{"compound": "aluminum nitride", "system": "S(N), charge 0, spin 1/2, about Cs symmetry, nucleus: N with 4 Al at 1.88 to 1.89 Å, 1.89 Å from the atom with the most spin", "method": "DFT-HSE06", "principal component of A(¹⁴N) with the smallest absolute value [MHz]": 23.7, "¹⁴N A-tensor eigenvalue of intermediate magnitude [MHz]": 23.9, "largest-magnitude principal value of the ¹⁴N hyperfine tensor [MHz]": 27.5, "core spin-polarisation contribution to the ¹⁴N Fermi contact term [MHz]": -0.57}